## tetragonal Zn$_{2}$Mg$_{2}$Te$_{3}$I$_{2}$ (I$\bar{4}$m2)
HSE results
calculated band gap: 2.95 eV

## rhombohedral InMgBaLiTe$_{3}$ (R3m)
HSE results
calculated band gap: 1.69 eV

## tetragonal bismuth oxyselenide (I4/mmm)
HSE results
calculated band gap: 1.14 eV

## monoclinic KAsS$_{2}$ (Cc)
HSE results
calculated band gap: 2.89 eV

## orthorhombic PaCu$_{2}$Te$_{3}$ (Cmcm)
vdW-DF-cx results
calculated band gap: 0.00 eV

## cubic scandia
r2SCANh results
calculated band gap: 5.40 eV
expt.: band gap = 6.0 eV (approximate)

## Nd3AlS6 (Cmc21)
HSEsol results
remark: 4f levels left out
calculated band gap: 2.85 eV

## monoclinic SnMg$_{3}$Li$_{2}$S$_{6}$ (C2/m)
HSE results
calculated band gap: 1.98 eV